First-principles data

* yttrium borate [C2/c], temperature: 300, grain: 20: Boltzmann equation in PET-MAD, on a structure that the potential relaxed and DFT didn't wave-like tunneling fraction of κL at 300 K from the Boltzmann transport equation with a machine learning potential 6.72 %, fractional four-phonon scattering rate Γ4/Γ_tot of heat-carrying phonons at 300 K from the Boltzmann transport equation (BTE) using an ML interatomic potential 3.5 %, mean free path above which phonons carry half of the heat at 300 K (Boltzmann transport, machine-learned potential) 51.9 nm, aa component of the lattice thermal conductivity tensor at 300 K (phonon Boltzmann equation, ML interatomic potential) 5.79 W m⁻¹ K⁻¹, BTE-calculated LTC along the b axis at 300 K using a machine-learning force field (MLFF) 6.08 W m⁻¹ K⁻¹, c-axis lattice thermal conductivity at 300 K from the Boltzmann transport equation with a machine-learned potential 7.02 W m⁻¹ K⁻¹
* germanium ditelluride [I-42d], temperature: 300: Boltzmann equation in PET-MAD, on a structure that the potential relaxed and DFT didn't wave-like tunneling fraction of κL at 300 K from the Boltzmann transport equation with a machine learning potential 30.49 %, fractional four-phonon scattering rate Γ4/Γ_tot of heat-carrying phonons at 300 K from the Boltzmann transport equation (BTE) using an ML interatomic potential 26.6 %, mean free path above which phonons carry half of the heat at 300 K (Boltzmann transport, machine-learned potential) 11.0 nm, aa component of the lattice thermal conductivity tensor at 300 K (phonon Boltzmann equation, ML interatomic potential) 0.16 W m⁻¹ K⁻¹, BTE-calculated LTC along the b axis at 300 K using a machine-learning force field (MLFF) 0.16 W m⁻¹ K⁻¹, c-axis lattice thermal conductivity at 300 K from the Boltzmann transport equation with a machine-learned potential 0.20 W m⁻¹ K⁻¹
* delafossite CuRhO2 [R-3m], temperature: 300: Boltzmann equation in PET-MAD, on a structure that the potential relaxed and DFT didn't wave-like tunneling fraction of κL at 300 K from the Boltzmann transport equation with a machine learning potential 0.20 %, fractional four-phonon scattering rate Γ4/Γ_tot of heat-carrying phonons at 300 K from the Boltzmann transport equation (BTE) using an ML interatomic potential 24.9 %, mean free path above which phonons carry half of the heat at 300 K (Boltzmann transport, machine-learned potential) 66.2 nm, aa component of the lattice thermal conductivity tensor at 300 K (phonon Boltzmann equation, ML interatomic potential) 53.26 W m⁻¹ K⁻¹, BTE-calculated LTC along the b axis at 300 K using a machine-learning force field (MLFF) 53.26 W m⁻¹ K⁻¹, c-axis lattice thermal conductivity at 300 K from the Boltzmann transport equation with a machine-learned potential 55.21 W m⁻¹ K⁻¹
* MgZn3Se4 [P-43m], temperature: 300: Boltzmann equation in PET-MAD, on a structure that the potential relaxed and DFT didn't wave-like tunneling fraction of κL at 300 K from the Boltzmann transport equation with a machine learning potential 1.60 %, fractional four-phonon scattering rate Γ4/Γ_tot of heat-carrying phonons at 300 K from the Boltzmann transport equation (BTE) using an ML interatomic potential 15.6 %, mean free path above which phonons carry half of the heat at 300 K (Boltzmann transport, machine-learned potential) 113.7 nm, aa component of the lattice thermal conductivity tensor at 300 K (phonon Boltzmann equation, ML interatomic potential) 14.50 W m⁻¹ K⁻¹, BTE-calculated LTC along the b axis at 300 K using a machine-learning force field (MLFF) 14.50 W m⁻¹ K⁻¹, c-axis lattice thermal conductivity at 300 K from the Boltzmann transport equation with a machine-learned potential 14.50 W m⁻¹ K⁻¹
* BiScS3 [Pnma], temperature: 300: Boltzmann equation in PET-MAD, on a structure that the potential relaxed and DFT didn't wave-like tunneling fraction of κL at 300 K from the Boltzmann transport equation with a machine learning potential 7.61 %, fractional four-phonon scattering rate Γ4/Γ_tot of heat-carrying phonons at 300 K from the Boltzmann transport equation (BTE) using an ML interatomic potential 6.9 %, mean free path above which phonons carry half of the heat at 300 K (Boltzmann transport, machine-learned potential) 24.2 nm, aa component of the lattice thermal conductivity tensor at 300 K (phonon Boltzmann equation, ML interatomic potential) 2.28 W m⁻¹ K⁻¹, BTE-calculated LTC along the b axis at 300 K using a machine-learning force field (MLFF) 4.94 W m⁻¹ K⁻¹, c-axis lattice thermal conductivity at 300 K from the Boltzmann transport equation with a machine-learned potential 0.95 W m⁻¹ K⁻¹
* Cu3TaTe3Se [R3m], temperature: 300: Boltzmann equation in PET-MAD, on a structure that the potential relaxed and DFT didn't wave-like tunneling fraction of κL at 300 K from the Boltzmann transport equation with a machine learning potential 1.00 %, fractional four-phonon scattering rate Γ4/Γ_tot of heat-carrying phonons at 300 K from the Boltzmann transport equation (BTE) using an ML interatomic potential 10.0 %, mean free path above which phonons carry half of the heat at 300 K (Boltzmann transport, machine-learned potential) 125.0 nm, aa component of the lattice thermal conductivity tensor at 300 K (phonon Boltzmann equation, ML interatomic potential) 5.04 W m⁻¹ K⁻¹, BTE-calculated LTC along the b axis at 300 K using a machine-learning force field (MLFF) 5.04 W m⁻¹ K⁻¹, c-axis lattice thermal conductivity at 300 K from the Boltzmann transport equation with a machine-learned potential 5.49 W m⁻¹ K⁻¹
* cuprous aluminate [R-3m], temperature: 300: Boltzmann equation in PET-MAD, on a structure that the potential relaxed and DFT didn't wave-like tunneling fraction of κL at 300 K from the Boltzmann transport equation with a machine learning potential 0.30 %, fractional four-phonon scattering rate Γ4/Γ_tot of heat-carrying phonons at 300 K from the Boltzmann transport equation (BTE) using an ML interatomic potential 9.4 %, mean free path above which phonons carry half of the heat at 300 K (Boltzmann transport, machine-learned potential) 85.5 nm, aa component of the lattice thermal conductivity tensor at 300 K (phonon Boltzmann equation, ML interatomic potential) 51.00 W m⁻¹ K⁻¹, BTE-calculated LTC along the b axis at 300 K using a machine-learning force field (MLFF) 51.00 W m⁻¹ K⁻¹, c-axis lattice thermal conductivity at 300 K from the Boltzmann transport equation with a machine-learned potential 77.26 W m⁻¹ K⁻¹ [measured: thermal conductivity 3.5 W/(m K) (delafossite, 298 K)]
* MgZnS2 [I-42d], temperature: 300: Boltzmann equation in PET-MAD, on a structure that the potential relaxed and DFT didn't wave-like tunneling fraction of κL at 300 K from the Boltzmann transport equation with a machine learning potential 1.18 %, fractional four-phonon scattering rate Γ4/Γ_tot of heat-carrying phonons at 300 K from the Boltzmann transport equation (BTE) using an ML interatomic potential 8.3 %, mean free path above which phonons carry half of the heat at 300 K (Boltzmann transport, machine-learned potential) 184.9 nm, aa component of the lattice thermal conductivity tensor at 300 K (phonon Boltzmann equation, ML interatomic potential) 16.97 W m⁻¹ K⁻¹, BTE-calculated LTC along the b axis at 300 K using a machine-learning force field (MLFF) 16.97 W m⁻¹ K⁻¹, c-axis lattice thermal conductivity at 300 K from the Boltzmann transport equation with a machine-learned potential 16.81 W m⁻¹ K⁻¹
* ZnAlON [Pmc21], temperature: 300, grain: 20: Boltzmann equation in PET-MAD, on a structure that the potential relaxed and DFT didn't wave-like tunneling fraction of κL at 300 K from the Boltzmann transport equation with a machine learning potential 0.47 %, fractional four-phonon scattering rate Γ4/Γ_tot of heat-carrying phonons at 300 K from the Boltzmann transport equation (BTE) using an ML interatomic potential 6.5 %, mean free path above which phonons carry half of the heat at 300 K (Boltzmann transport, machine-learned potential) 179.0 nm, aa component of the lattice thermal conductivity tensor at 300 K (phonon Boltzmann equation, ML interatomic potential) 33.22 W m⁻¹ K⁻¹, BTE-calculated LTC along the b axis at 300 K using a machine-learning force field (MLFF) 26.38 W m⁻¹ K⁻¹, c-axis lattice thermal conductivity at 300 K from the Boltzmann transport equation with a machine-learned potential 27.49 W m⁻¹ K⁻¹
* LiMgTiTaIr4 [P4/mmm], temperature: 300: Boltzmann equation in PET-MAD, on a structure that the potential relaxed and DFT didn't wave-like tunneling fraction of κL at 300 K from the Boltzmann transport equation with a machine learning potential 0.74 %, fractional four-phonon scattering rate Γ4/Γ_tot of heat-carrying phonons at 300 K from the Boltzmann transport equation (BTE) using an ML interatomic potential 8.6 %, mean free path above which phonons carry half of the heat at 300 K (Boltzmann transport, machine-learned potential) 51.5 nm, aa component of the lattice thermal conductivity tensor at 300 K (phonon Boltzmann equation, ML interatomic potential) 13.05 W m⁻¹ K⁻¹, BTE-calculated LTC along the b axis at 300 K using a machine-learning force field (MLFF) 13.05 W m⁻¹ K⁻¹, c-axis lattice thermal conductivity at 300 K from the Boltzmann transport equation with a machine-learned potential 12.06 W m⁻¹ K⁻¹
* ZnO [F-43m], temperature: 300: Boltzmann equation in PET-MAD, on a structure that the potential relaxed and DFT didn't wave-like tunneling fraction of κL at 300 K from the Boltzmann transport equation with a machine learning potential 1.49 %, fractional four-phonon scattering rate Γ4/Γ_tot of heat-carrying phonons at 300 K from the Boltzmann transport equation (BTE) using an ML interatomic potential 15.2 %, mean free path above which phonons carry half of the heat at 300 K (Boltzmann transport, machine-learned potential) 144.4 nm, aa component of the lattice thermal conductivity tensor at 300 K (phonon Boltzmann equation, ML interatomic potential) 65.09 W m⁻¹ K⁻¹, BTE-calculated LTC along the b axis at 300 K using a machine-learning force field (MLFF) 65.09 W m⁻¹ K⁻¹, c-axis lattice thermal conductivity at 300 K from the Boltzmann transport equation with a machine-learned potential 65.09 W m⁻¹ K⁻¹ [measured: ZnO (P63mc): thermal conductivity 54 W/(m K) (single crystal, along c, 300 K); ZnO (wurtzite, P63mc): thermal conductivity 60 W/(m K) (in the basal plane)]
* CsAsOF2 [P212121], temperature: 300: Boltzmann equation in PET-MAD, on a structure that the potential relaxed and DFT didn't wave-like tunneling fraction of κL at 300 K from the Boltzmann transport equation with a machine learning potential 27.92 %, fractional four-phonon scattering rate Γ4/Γ_tot of heat-carrying phonons at 300 K from the Boltzmann transport equation (BTE) using an ML interatomic potential 13.4 %, mean free path above which phonons carry half of the heat at 300 K (Boltzmann transport, machine-learned potential) 3.0 nm, aa component of the lattice thermal conductivity tensor at 300 K (phonon Boltzmann equation, ML interatomic potential) 0.47 W m⁻¹ K⁻¹, BTE-calculated LTC along the b axis at 300 K using a machine-learning force field (MLFF) 1.12 W m⁻¹ K⁻¹, c-axis lattice thermal conductivity at 300 K from the Boltzmann transport equation with a machine-learned potential 0.94 W m⁻¹ K⁻¹